Calculated properties

r2SCAN+D3(BJ) gives C8H18N2Se4 in C2/m, #12 an average first-shell bond length around the Se site of 1.830 angstrom. HSE06 hybrid DFT predicts that Li3TeS3F in R3m has a calculated minimum direct band gap of 3.584 eV. SevenNet-0 (machine-learned potential) gives AlGaN2Ti6 in Amm2, #38 a compression modulus of 132 GPa. r2SCAN meta-GGA predicts that CuCa2GaTe4 in I-42m has a volume per atom of 35.1 Å^3/atom. DFT (PBEsol) predicts that Rb2MoBr5I in I4mm has a ΔE_f of -1.22 eV/atom. r2SCAN+D3(BJ) gives C2H6Cl5TaTe in Cmc21 (+1.8% shear strain between [010] and [001]) a calculated minimum direct band gap of 2.066 eV. DFT (PBEsol) predicts that Br2Cl4K2S in I4/mmm, #139 has a calculated bandgap energy of 1.56 eV. WC predicts that hcp nickel in P6_3/mmc, #194 (+3% strain applied along the [0001] axis) has a magnetic moment of 0.61 μ_B/atom. As measured, unstrained Ni (Fm-3m) has a saturation moment per atom of 0.6 μB (bulk value).